DFT results

An Al atom (in CH5AlN; bonded to N and C, and to 2 N of the surface) of the adsorbed product of the step N-AlMe2* + NH3 → N-AlMe(NH2)* + CH4 (earlier: AlMe3 monomer binds at N-H and loses Me as CH4) on AlN(101̄0) with one NH₂ adsorbed at each top-layer Al site and one H at each top-layer N site (coverage 1.08 per nm²) was studied in r2SCAN+rVV10 (remark: the product may have lower forms), where its d(Al–N) equals 1.84 Å, its d(Al–C) equals 1.99 Å, its d_min(Al_ads–N_surf) equals 1.93 Å, its maximum bond length r_max(Al–N_surf) equals 1.94 Å and its height above the topmost non-hydrogen atom of the adsorbate-free surface equals 0.1 Å.
An Al atom (in CH5AlN; bonded to N and C, and to 2 O of the surface) of the adsorbed product of the step O-AlMe2* + NH3 → O-AlMe(NH2)* + CH4 (earlier: AlMe3 monomer binds at O-H and loses Me as CH4) on α-cristobalite SiO₂(101) surface with 4.9 single silanol groups per nm² (coverage 0.61 per nm²) was studied in r2SCAN+rVV10 (remark: the product may have lower forms), where its d(Al–N) equals 1.85 Å, its d(Al–C) equals 1.94 Å, its d_min(Al_ads–O_surf) equals 1.73 Å, its maximum bond length r_max(Al–O_surf) equals 1.98 Å and its height above the topmost non-hydrogen atom of the adsorbate-free surface equals 0.9 Å.